amorphous SiO_x (x = 1.75) in a supercell of composition Si40O70, reaction Si-Si + HCl → Si-Cl + H-Si of one molecule with one Si-Si bond, at one 2.35 Å bond picked for a low transition state, with the attacked Si bonded to 3 O and 1 Si, and the leaving Si to 3 O and 1 Si at angles of 105°, 112° and 116° to the bond, before the molecule comes
functional: r2SCAN+rVV10
remark: the glass is a bond-switching model
Bader charge of the attacked Si: 2.47 e
Bader charge of the leaving Si: 2.44 e

OSG network (SiCOH) of composition Si30C10O55H30 with a third as many CH3 groups as silicon atoms, reaction Si-CH3 + H2S → Si-SH + CH4 of one molecule with one Si-CH3 bond, at one 1.84 Å bond picked for a low product, with the attacked Si bonded to 3 O and 1 C, and the leaving C to 3 H and 1 Si at angles of 110°, 111° and 112° to the bond, in the product
functional: r2SCAN+rVV10
remark: the glass is a bond-switching model
Bader charge of the attacked Si: 3.14 e
Bader charge of the molecule's S: -0.71 e

organosilicate glass (SiCOH) in porous form (methyl:Si = 2:3, cell formula Si27C18O45H54), reaction Si-CH3 + CH3OH → Si-OCH3 + CH4 of one molecule with one Si-CH3 bond, initial state with the molecule next to the bond, one site chosen for a low-lying TS, bond length 1.84 Å, attacked Si neighbors: 3 O + 1 C, leaving C neighbors: 3 H + 1 Si, angles to the bond: 111°, 111°, 112°
functional: r2SCAN+rVV10
remark: the glass is a bond-switching model
Bader charge of the attacked Si: 3.15 e
Bader charge of the leaving C: -0.76 e
Bader charge of the molecule's O: -1.17 e
Bader charge of the transferred H: 0.61 e

H-containing amorphous SiOCN (11 at.% H, simulated as Si40O40N18C10H14), reaction Si-N + H2S → Si-SH + H-N of one molecule with one Si-N bond, at one 1.74 Å bond picked for a low transition state, with the attacked Si bonded to 1 O, 1 N and 2 C, and the leaving N to 1 H and 2 Si at angles of 113° and 121° to the bond, in the product
functional: r2SCAN+rVV10
remark: the glass is a bond-switching model; the attacked bond doesn't fully break
Bader charge of the attacked Si: 2.87 e
Bader charge of the leaving N: -1.72 e
Bader charge of the molecule's S: -0.59 e
Bader charge of the transferred H: 0.48 e

Si36F8O68 model of FSG (SiOF) containing 7 atom % F, reaction Si-F + H2S → Si-SH + HF of one molecule with one Si-F bond, at one 1.58 Å bond picked as typical, with the attacked Si bonded to F at 1.58, O at 1.61, O at 1.61 and O at 1.61 Å, and the leaving F to 1 Si, with the molecule beside it, before it reacts
functional: r2SCAN+rVV10
remark: the glass is a bond-switching model
Bader charge of the attacked Si: 3.26 e
Bader charge of the leaving F: -0.86 e
Bader charge of the molecule's S: 0.09 e
Bader charge of the transferred H: -0.02 e

amorphous SiO2 of low density, reaction Si-O + NH3 → Si-NH2 + H-O of one molecule with one Si-O bond, at one 1.63 Å bond picked for a low transition state and for a low product, with the attacked Si bonded to 4 O, and the leaving O to 2 Si at an angle of 160° to the bond, with the molecule beside it, before it reacts
functional: r2SCAN+rVV10
remark: the glass is a bond-switching model
Bader charge of the attacked Si: 3.26 e
Bader charge of the leaving O: -1.64 e
Bader charge of the molecule's N: -1.33 e
Bader charge of the transferred H: 0.45 e

a-TiSi2O6, reaction Si-O + H2O → Si-OH + H-O of one molecule with one Si-O bond, at one 1.64 Å bond picked for a low product, with the attacked Si bonded to 4 O, and the leaving O to 1 Si and 1 Ti at an angle of 140° to the bond, in the product
functional: r2SCAN+rVV10
remark: a learned potential made the glass
Bader charge of the attacked Si: 3.25 e
Bader charge of the leaving O: -1.15 e
Bader charge of the molecule's O: -1.47 e
Bader charge of the transferred H: 0.68 e

a-HfSiO4, reaction Si-O + CH3OH → Si-OCH3 + H-O of one molecule with one Si-O bond, at the barrier top, for a typical 1.66 Å bond whose attacked Si has 4 O neighbours and whose leaving O has 1 Si and 2 Hf neighbours at 100° and 101° to the bond
functional: r2SCAN+rVV10
remark: a learned potential made the glass; the highest of 2 saddles; a higher saddle may lie on the way
Bader charge of the attacked Si: 3.22 e
Bader charge of the leaving O: -1.43 e
Bader charge of the molecule's O: -1.31 e
Bader charge of the transferred H: 0.66 e

a-Zn2SiO4, reaction Si-O + H2 → Si-H + H-O of one molecule with one Si-O bond, at a typical 1.6 Å Si–O bond (attacked Si with CN = 4 to O, leaving O bound to 1 Si + 2 Zn, angles 96° and 149° to the bond), initial state with the molecule next to it
functional: r2SCAN+rVV10
remark: a learned potential made the glass
Bader charge of the attacked Si: 3.21 e
Bader charge of the leaving O: -1.50 e
Bader charge of the molecule's attacking H: -0.04 e
Bader charge of the transferred H: 0.04 e

amorphous SiOₓ with x = 1.5 (modelled as Si44O66), reaction Si-O + NH3 → Si-NH2 + H-O of one molecule with one Si-O bond, at one 1.63 Å bond picked for a low product, with the attacked Si bonded to 4 O, and the leaving O to 2 Si at an angle of 153° to the bond, with the molecule beside it, before it reacts
functional: r2SCAN+rVV10
remark: the glass is a bond-switching model
Bader charge of the attacked Si: 3.27 e
Bader charge of the leaving O: -1.64 e
Bader charge of the molecule's N: -1.20 e
Bader charge of the transferred H: 0.41 e

a-MgSiO3, reaction Si-O + HCl → Si-Cl + H-O of one molecule with one Si-O bond, at one 1.55 Å bond picked for a low transition state, with the attacked Si bonded to 4 O, and the leaving O to 1 Si and 1 Mg at an angle of 151° to the bond, before the molecule comes
functional: r2SCAN+rVV10
remark: a learned potential made the glass
Bader charge of the attacked Si: 3.22 e
Bader charge of the leaving O: -1.61 e

silicon-rich a-SiN:H ([H] = 13 at.%, cell composition Si52N56H16), reaction Si-Si + H2 → Si-H + H-Si of one molecule with one Si-Si bond, at one 2.26 Å bond picked for a low transition state, with the attacked Si bonded to 3 N and 1 Si, and the leaving Si to 3 N and 1 Si at angles of 96°, 109° and 122° to the bond, at the transition state
functional: r2SCAN+rVV10
remark: the glass is a bond-switching model; a higher saddle may lie on the way
Bader charge of the attacked Si: 2.83 e
Bader charge of the leaving Si: 2.11 e
Bader charge of the molecule's attacking H: -0.67 e
Bader charge of the transferred H: 0.15 e